DFT results

* bulk crystalline La2O3 (space group P-3m1), etch reaction 1/2 La2O3(s) + 3 Htfac(g) → La(tfac)3(g) + 1.5 H2O(g) (tfac = trifluoroacetylacetonate): ωB97M-V//r2SCAN+rVV10 (remark: only r2SCAN+rVV10 has a lab check's verdict) overall ΔE per removed atom -0.70 eV
* (0001) surface of LaF3, reaction La* + 3 F* + 2 CF3COOH(g) → La vacancy + LaF(CF3COO)2(g) + 2 HF(g) at a top La atom (originally bonded to 9 F), 1.33 nm² surface cell: rev-vdW-DF2//r2SCAN+rVV10 (remark: r2SCAN+rVV10 missed its lab check on which materials etch) overall ΔE per removed atom 5.04 eV
* fluorinated anatase TiO2(101) surface bearing 10.3 F per nm², reaction Ti* + 4 F* + 2 NH3(g) → Ti vacancy + TiF4(NH3)2(g) at a top Ti atom (originally bonded to 4 O and 2 F), 1.16 nm² surface cell: HSE06-D3(BJ)//r2SCAN+rVV10 (remark: not checked against measurements) overall ΔE per removed atom 2.20 eV
* bulk crystalline CuBr (space group F-43m), etch reaction CuBr(s) + TMEDA(g) → CuBr(TMEDA)(g) (TMEDA = tetramethylethylenediamine): r2SCAN+rVV10 overall ΔE per removed atom 0.27 eV
* bulk crystalline HfF4 (space group C2/c), etch reaction HfF4(s) + N2H4(g) → HfF4(N2H4)(g): RPBE//r2SCAN+rVV10 (remark: only r2SCAN+rVV10 has a lab check's verdict) overall ΔE per removed atom -0.19 eV
* α-AlF3(01-12) at the hexacoordinated surface site, reaction Al* + 3 F* + 2 SiH4(g) → Al vacancy + AlH2F(g) + 2 SiH3F(g) at a top Al atom (originally bonded to 6 F), 1.92 nm² surface cell: ωB97M-V//r2SCAN+rVV10 (remark: r2SCAN+rVV10 missed its lab check on which materials etch) overall ΔE per removed atom 6.58 eV
* bulk crystalline MgF2 (space group P42/mnm), etch reaction MgF2(s) + 2 C2H6(g) → Mg(C2H5)2(g) + 2 HF(g): HSE06-D3(BJ)//r2SCAN+rVV10 (remark: only r2SCAN+rVV10 has a lab check's verdict) overall ΔE per removed atom 8.58 eV
* (111) surface of BaF2, reaction Ba* + 2 F* + 2 Ga(NMe2)3(g) → Ba vacancy + Ba(NMe2)2(g) + 2 GaF(NMe2)2(g) at a top Ba atom (originally bonded to 7 F), 1.48 nm² surface cell: r2SCAN+rVV10 (remark: this method missed its lab check on which materials etch) overall ΔE per removed atom 7.93 eV
* (10-10) surface of LaCl3, reaction La* + 3 Cl* + 3 NH3(g) → La vacancy + La(NH2)3(g) + 3 HCl(g) at a top La atom (originally bonded to 8 Cl), 1.96 nm² surface cell: r2SCAN+rVV10 (remark: this method missed its lab check on which materials etch) overall ΔE per removed atom 9.56 eV
* clean Sc2O3(111) surface of the bixbyite phase, reaction Sc* + 3 H(Me2amd)(g) → Sc vacancy holding 3 H + Sc(Me2amd)3(g) (Me2amd = N,N'-dimethylacetamidinate) at a top Sc atom (originally bonded to 5 O), 1.67 nm² surface cell: r2SCAN+rVV10 (remark: this method missed its lab check on which materials etch) overall ΔE per removed atom 0.85 eV
* (110) surface of NiF2, reaction Ni* + 2 F* + 2 HI(g) → Ni vacancy + NiI2(g) + 2 HF(g) at a top Ni atom (originally bonded to 5 F), 1.20 nm² surface cell: RPBE//r2SCAN+rVV10 (remark: r2SCAN+rVV10 missed its lab check on which materials etch) overall ΔE per removed atom 1.03 eV
* bulk crystalline Y2O3 (space group Ia-3), etch reaction 1/2 Y2O3(s) + 3 HCl(g) + 2 PMe3(g) → YCl3(PMe3)2(g) + 1.5 H2O(g): RPBE//r2SCAN+rVV10 (remark: only r2SCAN+rVV10 has a lab check's verdict) overall ΔE per removed atom -1.59 eV
* CrF3(01-12) surface at its five-coordinated site, reaction Cr* + 3 F* + H(Me2amd)(g) → Cr vacancy + CrF2(Me2amd)(g) + HF(g) (Me2amd = N,N'-dimethylacetamidinate) at a top Cr atom (originally bonded to 5 F), 1.27 nm² surface cell: RPBE//r2SCAN+rVV10 (remark: r2SCAN+rVV10 missed its lab check on which materials etch; includes a rearrangement of the surface) overall ΔE per removed atom 3.11 eV
* β-ZrF4(100), reaction Zr* + 4 F* + 2 PEt3(g) → Zr vacancy + ZrF4(PEt3)2(g) at a top Zr atom (originally bonded to 6 F), 1.54 nm² cell: rev-vdW-DF2//r2SCAN+rVV10 (remark: not checked against measurements) overall ΔE per removed atom 0.98 eV
* bulk CuCl2 (space group C2/m), etch reaction CuCl2(s) + Hdmae(g) → CuCl(dmae)(g) + HCl(g) (dmae = 2-dimethylaminoethoxide): r2SCAN+rVV10 overall ΔE per removed atom 1.68 eV
* (111) surface of SrF2, reaction Sr* + 2 F* + 2 PEt3(g) → Sr vacancy + SrF2(PEt3)2(g) at a top Sr atom (originally bonded to 7 F), 1.29 nm² surface cell: RPBE//r2SCAN+rVV10 (remark: not checked against measurements) overall ΔE per removed atom 4.24 eV
* α-PdCl2(110), reaction Pd* + 2 Cl* + 2 CF3COOH(g) → Pd vacancy + Pd(CF3COO)2(g) + 2 HCl(g) at a top Pd atom (originally bonded to 4 Cl), 1.55 nm² cell: rev-vdW-DF2//r2SCAN+rVV10 (remark: r2SCAN+rVV10 missed its lab check on which materials etch) overall ΔE per removed atom 4.29 eV
* (101) surface of ZnF2, reaction Zn* + 2 F* + 2 CH4(g) → Zn vacancy + Zn(CH3)2(g) + 2 HF(g) at a top Zn atom (originally bonded to 5 F), 1.32 nm² surface cell: rev-vdW-DF2//r2SCAN+rVV10 (remark: r2SCAN+rVV10 missed its lab check on which materials etch) overall ΔE per removed atom 4.68 eV
* fluorinated monoclinic ZrO2(-111), with 18.0 F per nm², reaction Zr* + 4 F* + 3 SiH4(g) → Zr vacancy + ZrH3F(g) + 3 SiH3F(g) at a top Zr atom (originally bonded to 6 F; already out on the surface, 6.4 Å from its lattice site), in a rebuilt form of the surface, 1.33 nm² cell: HSE06-D3(BJ)//r2SCAN+rVV10 (remark: r2SCAN+rVV10 missed its lab check on which materials etch; the surface has many rebuilt forms, and lower ones may exist; the surface is metastable, as it has a lower form) overall ΔE per removed atom 6.01 eV
* FeF3(01-12) surface at its five-coordinated site, reaction Fe* + 3 F* + 2 Al(CH3)3(g) → Fe vacancy + FeF(CH3)2(g) + 2 AlF(CH3)2(g) at a top Fe atom (originally bonded to 5 F), 1.33 nm² surface cell: HSE06-D3(BJ)//r2SCAN+rVV10 (remark: r2SCAN+rVV10 missed its lab check on which materials etch) overall ΔE per removed atom 2.77 eV
* (100) surface of LiF, reaction Li* + F* + 2 PEt3(g) → Li vacancy + LiF(PEt3)2(g) at a top Li atom (originally bonded to 5 F), 1.18 nm² surface cell: HSE06-D3(BJ)//r2SCAN+rVV10 (remark: not checked against measurements) overall ΔE per removed atom 2.67 eV
* CoCl2(10-14) surface with one added formula unit of CoCl2, reaction Co* + 2 Cl* + HBr(g) → CoClBr(g) + HCl(g) at the added Co atom (originally bonded to 4 Cl), 1.49 nm² surface cell: r2SCAN+rVV10 (remark: this method missed its lab check on which materials etch) overall ΔE per removed atom 1.28 eV
* beta-ZrF4 (100), reaction Zr* + 4 F* + en(g) → Zr vacancy + ZrF4(en)(g) (en = ethylenediamine) at a top Zr atom (originally bonded to 6 F), 1.54 nm² surface cell: HSE06-D3(BJ)//r2SCAN+rVV10 (remark: not checked against measurements) overall ΔE per removed atom 1.33 eV
* (110) surface of CuCl, reaction Cu* + Cl* + CO(g) → Cu vacancy + CuCl(CO)(g) at a top Cu atom (originally bonded to 3 Cl), 1.60 nm² surface cell: r2SCAN+rVV10 (remark: not checked against measurements; the whole slab distorted, so it may not be the real surface) overall ΔE per removed atom 0.69 eV